Simulation summary

Calculations on a carbon dopant on an oxygen site neighboring a tungsten dopant on a hafnium site in baddeleyite-type hafnium oxide (charge +1, spin 1/2, on the O site with 4 Hf at a mean 2.20 Å, about C1 symmetry, nucleus: Hf with 6 O at 2.03 to 2.23 Å and 1 C at 2.44 Å, 2.44 Å from the atom with the most spin) with r2SCAN on HSE06 geometries (remark: this charge is never the stable one) yield a net spin on the atom (in its Voronoi cell) of 0.046 electrons.
Calculations on a scandium dopant on a silicon site neighboring a silicon-on-carbon antisite in 4H-silicon carbide (4H polytype, charge 0, spin 1/2, on the quasi-cubic site of C and the quasi-cubic site of Si, about C3v symmetry, nucleus: C with 4 Si at 1.86 to 1.89 Å, 3.18 Å from the atom with the most spin, mean of 6 alike) with r2SCAN on HSE06 geometries yield a net spin on the atom (in its Voronoi cell) of -0.001 electrons.